With rev-vdW-DF2, we obtain for the reaction Ti(N(CH3)2)2Cl2* → Ti(CH3NCH2)(N(CH3)2)Cl2* + H* on Al-terminated γ-TiAl(110) precovered with 17.5 Al per nm² (simulation cell of 1.37 nm² in the surface plane) (remark: this method missed its lab check on clean surfaces' barriers; the barrier may be too high, as the path starts above the reactants' lowest state; the barrier may be too low, as DFT didn't follow the whole path) a forward barrier Ea,fwd, referenced to the adsorbed reactant of 0.80 eV, an Ea,app (from the gas-phase reactant) of -0.79 eV and a transition-state energy relative to that on the clean surface, both referenced to the gas phase of 0.18 eV.

With r2SCAN+rVV10, we obtain for the reaction Si-H + NH3 → Si-NH2 + H2 of one molecule with one Si-H bond in silicon-rich amorphous SiN:H network in which H makes up 13% of the atoms (Si52N56H16 cell) (minimum over the sampled bonds of this type) (remark: barely checked against measurements; the glass is a bond-switching model; probably about 0.2 eV too low, to judge by coupled cluster on molecules) an energy of the transition state with respect to the separated reactants (free molecule and glass) of 0.71 eV.

With PBEsol on HSE06 geometries, we obtain for an As–C defect pair (As_C–C_i) in cubic diamond (C) (charge +2, spin 1/2, about Cs symmetry, nucleus: As with 4 C at 1.78 to 1.82 Å, part of the defect, 2.35 Å from the atom with the most spin) (remark: the isotropic part lacks core polarization; in a test radical the isotropic part was over 25% off the all-electron value) a ⁷⁵As isotropic hyperfine coupling constant a_iso of -13.3 MHz and a ⁷⁵As anisotropic hyperfine constant b (A∥ = a + 2b) of -1.53 MHz.

With r2SCAN+rVV10, we obtain for GaN(0001), with OH on three in four of the top Ga atoms and H2O on the rest, after adsorbing 7.6 HCl per nm² (1.05 nm² cell) (remark: a rebuilt layer, which a real surface needn't reach; the polar slab has an unscreened field; the starting surface has a lower form) an average Bader charge on added Cl atoms coordinated to 1 Ga of -0.64 e and an average Cl–Ga bond length of added Cl bonded to 1 Ga of 2.227 Å.

Calculations on a Se atom (bonded to 2 H, and to Hf of the surface) of intact adsorbed H2Se on amorphous HfO2 with 6.7 OH groups/nm² (surface concentration Γ = 0.84 nm⁻²) with r2SCAN ΔSCF on r2SCAN+rVV10 geometries (remark: not checked against measurements; one small patch, and a learned potential made the glass) yield a XPS chemical shift of Se 3d5/2 vs. Se bonded to 2 H in H2Se(g) of -1.46 eV, an initial-state Se 3d5/2 chemical shift referenced to Se bonded to 2 H atoms in the free H2Se molecule of 0.28 eV and a screening term in ΔEB(Se 3d5/2) relative to Se bound to 2 H in H2Se(g) of -1.74 eV.

With HSE06 on r2SCAN geometries, we obtain for an O atom (bonded to 2 In and 1 Ga; 2.89 Å from the defect) at an O vacancy (charge +2; the missing O was bonded to 3 In and 1 Ga; nearest metals Ga at 1.8 Å, In at 2.1 Å, In at 2.1 Å, In at 2.6 Å and Ga at 3.8 Å) in amorphous indium gallium oxide with an atomic In:Ga ratio of 2:1 (remark: such values missed their lab check; a learned potential made the glass; includes a lasting rearrangement of the glass; the sign means little, as η is near 1) a NQCC C_Q for ¹⁷O of 4.96 MHz.

With RPBE on r2SCAN geometries, we obtain for Na diffusing by the vacancy mechanism in NiSi2 (space group Fm-3m) (at a Si lattice site with a paired Si vacancy, rich limits bounded by the pure elements or by spontaneously forming vacancies, no competing compounds included) (remark: the same calculation in r2SCAN missed its lab check; diffusion in real samples may be far faster) a Ni-rich activation energy for diffusion via equilibrium vacancies of 1.33 eV and a Si-rich activation energy for diffusion via equilibrium vacancies of 1.80 eV.

With PBEsol, we obtain for BP (space group F-43m) ([111] tensile deformation with full transverse and shear relaxation) a Cauchy stress at 15% tensile strain of 37.6 GPa, a Cauchy stress at 16.4% tensile strain of 37.9 GPa, a Cauchy stress at 17.5% tensile strain of 37.7 GPa, a Cauchy stress at 18.8% tensile strain of 36.6 GPa and a Cauchy stress at 20% tensile strain of 34.2 GPa.